Simulation summary

According to r²SCAN, Sr₂Ag₂Au₄Al (space group I4/mmm) has a Sr 4d projected DOS at the Fermi level (states/eV per Sr atom) of 0.35, an Ag 4d projected DOS at the Fermi level (states/eV per Ag atom) of 0.033, an Au 5d projected DOS at the Fermi level (states/eV per Au atom) of 0.052 and an Al 3p projected DOS at the Fermi level (states/eV per Al atom) of 0.36.

According to r²SCAN, ZrPd₃In₂ (space group P4/mmm) has a Zr 4d projected DOS at the Fermi level (states/eV per Zr atom) of 0.48, a Pd 4d projected DOS at the Fermi level (states/eV per Pd atom) of 0.12, an In 5s projected DOS at the Fermi level (states/eV per In atom) of 0.052 and an In 5p projected DOS at the Fermi level (states/eV per In atom) of 0.26.

According to r²SCAN, Sr₆Ca₇ (space group R3̄m) has a Sr 4d projected DOS at the Fermi level (states/eV per Sr atom) of 0.52 and a Ca 3d projected DOS at the Fermi level (states/eV per Ca atom) of 0.39.

At the r²SCAN level, NiAuAs₄ (space group P2₁/c) shows a Ni 3d projected DOS at the Fermi level (states/eV per Ni atom) of 0.63, an Au 5d projected DOS at the Fermi level (states/eV per Au atom) of 0.21, an As 4s projected DOS at the Fermi level (states/eV per As atom) of 0.075 and an As 4p projected DOS at the Fermi level (states/eV per As atom) of 0.35.

According to r²SCAN, FeCoSi₂ (space group P2₁) has a Fe 3d projected DOS at the Fermi level (states/eV per Fe atom) of 0.37, a Co 3d projected DOS at the Fermi level (states/eV per Co atom) of 0.10 and a Si 3p projected DOS at the Fermi level (states/eV per Si atom) of 0.023.

According to r²SCAN, Ca3MoN3 (space group Cmcm) has a Ca 3d projected DOS at the Fermi level (states/eV per Ca atom) of 0.028, a Mo 4d projected DOS at the Fermi level (states/eV per Mo atom) of 0.15 and a N 2p projected DOS at the Fermi level (states/eV per N atom) of 0.025.

According to r²SCAN+rVV10, europium oxybromide (space group P4/nmm) has a Eu 5d projected DOS at the Fermi level (states/eV per Eu atom) of 0.016, a Eu 4f projected DOS at the Fermi level (states/eV per Eu atom) of 0.58, an O 2p projected DOS at the Fermi level (states/eV per O atom) of 0.10 and a Br 4p projected DOS at the Fermi level (states/eV per Br atom) of 0.048.

According to r²SCAN, Mg₂ZnIn₃ (space group Cm) has a Zn 3d projected DOS at the Fermi level (states/eV per Zn atom) of 0.008, an In 5s projected DOS at the Fermi level (states/eV per In atom) of 0.097 and an In 5p projected DOS at the Fermi level (states/eV per In atom) of 0.40.

According to r²SCAN, Zr2V2Rh (space group I4/mmm) has a Zr 4d projected DOS at the Fermi level (states/eV per Zr atom) of 0.55, a V 3d projected DOS at the Fermi level (states/eV per V atom) of 0.90 and a Rh 4d projected DOS at the Fermi level (states/eV per Rh atom) of 0.39.

According to r²SCAN, LaCu₂As₂O₄Te₂ (space group C2/m) has a La 5d projected DOS at the Fermi level (states/eV per La atom) of 0.006, a La 4f projected DOS at the Fermi level (states/eV per La atom) of 0.002, a Cu 3d projected DOS at the Fermi level (states/eV per Cu atom) of 0.28, an As 4s projected DOS at the Fermi level (states/eV per As atom) of 0.009, an As 4p projected DOS at the Fermi level (states/eV per As atom) of 0.045 and an O 2p projected DOS at the Fermi level (states/eV per O atom) of 0.015.

According to r²SCAN, Y₄GaC₂Bi (space group P6̄m2) has an Y 4d projected DOS at the Fermi level (states/eV per Y atom) of 0.16, a Ga 4s projected DOS at the Fermi level (states/eV per Ga atom) of 0.032, a Ga 4p projected DOS at the Fermi level (states/eV per Ga atom) of 0.41, a C 2p projected DOS at the Fermi level (states/eV per C atom) of 0.032, a Bi 6s projected DOS at the Fermi level (states/eV per Bi atom) of 0.012 and a Bi 6p projected DOS at the Fermi level (states/eV per Bi atom) of 0.36.

According to r²SCAN+rVV10, La₈NSe₄S₃ (space group R3̄m) has a La 5d projected DOS at the Fermi level (states/eV per La atom) of 0.66, a La 4f projected DOS at the Fermi level (states/eV per La atom) of 0.14, a N 2p projected DOS at the Fermi level (states/eV per N atom) of 0.052, a Se 4p projected DOS at the Fermi level (states/eV per Se atom) of 0.073 and a S 3p projected DOS at the Fermi level (states/eV per S atom) of 0.041.

At the r²SCAN level, BaAg3Cd2 (space group P6/mmm) shows a Ba 5d projected DOS at the Fermi level (states/eV per Ba atom) of 0.74, an Ag 4d projected DOS at the Fermi level (states/eV per Ag atom) of 0.039 and a Cd 4d projected DOS at the Fermi level (states/eV per Cd atom) of 0.009.

At the r²SCAN level, Mg16Zn12Sn (space group Cm) shows a Zn 3d projected DOS at the Fermi level (states/eV per Zn atom) of 0.006, a Sn 5s projected DOS at the Fermi level (states/eV per Sn atom) of 0.043 and a Sn 5p projected DOS at the Fermi level (states/eV per Sn atom) of 0.41.

At the r²SCAN level, Ba₂Pd₃ZnGe₄ (space group P4̄m2) shows a Ba 5d projected DOS at the Fermi level (states/eV per Ba atom) of 0.49, a Pd 4d projected DOS at the Fermi level (states/eV per Pd atom) of 0.29, a Zn 3d projected DOS at the Fermi level (states/eV per Zn atom) of 0.016, a Ge 4s projected DOS at the Fermi level (states/eV per Ge atom) of 0.050 and a Ge 4p projected DOS at the Fermi level (states/eV per Ge atom) of 0.62.

According to r²SCAN, ZrTi3Mo2 (space group P4/mmm) has a Zr 4d projected DOS at the Fermi level (states/eV per Zr atom) of 1.64, a Ti 3d projected DOS at the Fermi level (states/eV per Ti atom) of 1.36 and a Mo 4d projected DOS at the Fermi level (states/eV per Mo atom) of 1.21.

According to r²SCAN, ThAl₃ (space group P6₃/mmc) has a Th 6d projected DOS at the Fermi level (states/eV per Th atom) of 0.55, a Th 5f projected DOS at the Fermi level (states/eV per Th atom) of 0.59 and an Al 3p projected DOS at the Fermi level (states/eV per Al atom) of 0.26.

According to r²SCAN, Y2Sc3S4 (space group P-3m1) has an Y 4d projected DOS at the Fermi level (states/eV per Y atom) of 0.49, a Sc 3d projected DOS at the Fermi level (states/eV per Sc atom) of 1.32 and a S 3p projected DOS at the Fermi level (states/eV per S atom) of 0.080.

According to r²SCAN+rVV10, KEuS₂ (space group R3̄m) has a Eu 5d projected DOS at the Fermi level (states/eV per Eu atom) of 0.035, a Eu 4f projected DOS at the Fermi level (states/eV per Eu atom) of 1.77 and a S 3p projected DOS at the Fermi level (states/eV per S atom) of 0.39.

According to r²SCAN, Hf2VPd4As4 (space group Pm) has a Hf 5d projected DOS at the Fermi level (states/eV per Hf atom) of 0.28, a V 3d projected DOS at the Fermi level (states/eV per V atom) of 1.06, a Pd 4d projected DOS at the Fermi level (states/eV per Pd atom) of 0.17, an As 4s projected DOS at the Fermi level (states/eV per As atom) of 0.011 and an As 4p projected DOS at the Fermi level (states/eV per As atom) of 0.15.

According to r²SCAN, WPd₆Zn (space group P4/mmm) has a W 5d projected DOS at the Fermi level (states/eV per W atom) of 1.28, a Pd 4d projected DOS at the Fermi level (states/eV per Pd atom) of 0.15 and a Zn 3d projected DOS at the Fermi level (states/eV per Zn atom) of 0.003.

According to r²SCAN, YZnAl (space group P6̄m2) has an Y 4d projected DOS at the Fermi level (states/eV per Y atom) of 1.29, a Zn 3d projected DOS at the Fermi level (states/eV per Zn atom) of 0.019 and an Al 3p projected DOS at the Fermi level (states/eV per Al atom) of 0.29.

According to r²SCAN+rVV10, BiScSe (space group P4/nmm) has a Bi 6s projected DOS at the Fermi level (states/eV per Bi atom) of 0.031, a Bi 6p projected DOS at the Fermi level (states/eV per Bi atom) of 0.32, a Sc 3d projected DOS at the Fermi level (states/eV per Sc atom) of 0.90 and a Se 4p projected DOS at the Fermi level (states/eV per Se atom) of 0.074.

According to r²SCAN, YCu₂Sn (space group P6₃/mmc) has an Y 4d projected DOS at the Fermi level (states/eV per Y atom) of 0.81, a Cu 3d projected DOS at the Fermi level (states/eV per Cu atom) of 0.13, a Sn 5s projected DOS at the Fermi level (states/eV per Sn atom) of 0.016 and a Sn 5p projected DOS at the Fermi level (states/eV per Sn atom) of 0.55.

According to r²SCAN+rVV10, CsBa₂SnS₄ (space group Cmcm) has a Ba 5d projected DOS at the Fermi level (states/eV per Ba atom) of 0.008, a Sn 5s projected DOS at the Fermi level (states/eV per Sn atom) of 0.11, a Sn 5p projected DOS at the Fermi level (states/eV per Sn atom) of 0.072 and a S 3p projected DOS at the Fermi level (states/eV per S atom) of 0.043.

At the r²SCAN level, FeRh₄Zn₂In (space group P4/mmm) shows a Fe 3d projected DOS at the Fermi level (states/eV per Fe atom) of 0.26, a Rh 4d projected DOS at the Fermi level (states/eV per Rh atom) of 0.48, a Zn 3d projected DOS at the Fermi level (states/eV per Zn atom) of 0.011, an In 5s projected DOS at the Fermi level (states/eV per In atom) of 0.031 and an In 5p projected DOS at the Fermi level (states/eV per In atom) of 0.14.

At the r²SCAN level, Ba₃Cu₄Ga₂ (space group C2/m) shows a Ba 5d projected DOS at the Fermi level (states/eV per Ba atom) of 0.74, a Cu 3d projected DOS at the Fermi level (states/eV per Cu atom) of 0.14, a Ga 4s projected DOS at the Fermi level (states/eV per Ga atom) of 0.057 and a Ga 4p projected DOS at the Fermi level (states/eV per Ga atom) of 0.87.

According to r²SCAN, CoNiPd₂ (space group P4/mmm) has a Co 3d projected DOS at the Fermi level (states/eV per Co atom) of 1.19, a Ni 3d projected DOS at the Fermi level (states/eV per Ni atom) of 2.07 and a Pd 4d projected DOS at the Fermi level (states/eV per Pd atom) of 0.54.

According to r²SCAN, MgNiCuIn (space group F4̄3m) has a Ni 3d projected DOS at the Fermi level (states/eV per Ni atom) of 0.56, a Cu 3d projected DOS at the Fermi level (states/eV per Cu atom) of 0.076, an In 5s projected DOS at the Fermi level (states/eV per In atom) of 0.067 and an In 5p projected DOS at the Fermi level (states/eV per In atom) of 0.46.

At the r²SCAN level, CaPd2Zn9 (space group P6/mmm) shows a Ca 3d projected DOS at the Fermi level (states/eV per Ca atom) of 0.54, a Pd 4d projected DOS at the Fermi level (states/eV per Pd atom) of 0.22 and a Zn 3d projected DOS at the Fermi level (states/eV per Zn atom) of 0.006.

At the r²SCAN level, ZrTi₆Bi₆ (space group P6/mmm) shows a Zr 4d projected DOS at the Fermi level (states/eV per Zr atom) of 0.48, a Ti 3d projected DOS at the Fermi level (states/eV per Ti atom) of 0.71, a Bi 6s projected DOS at the Fermi level (states/eV per Bi atom) of 0.017 and a Bi 6p projected DOS at the Fermi level (states/eV per Bi atom) of 0.12.

At the r²SCAN level, h-TiAl₂ shows a Ti 3d projected DOS at the Fermi level (states/eV per Ti atom) of 0.79 and an Al 3p projected DOS at the Fermi level (states/eV per Al atom) of 0.10.